hybrid DFT (HSE06) predicts that Mo on the Al site (MoAl) in aluminum nitride (charge +1, spin 1, about C3v symmetry, nucleus: Mo with 4 N at 1.96 to 2.06 Å, part of the defect and with the most spin) (remark: transition-metal guests' couplings missed their lab check; the orbital term is left out, and may be large) has a ⁹⁵Mo Fermi contact coupling of 73.8 MHz and a molybdenum-95 axial hyperfine coupling b (A∥ = a + 2b) of -8.94 MHz.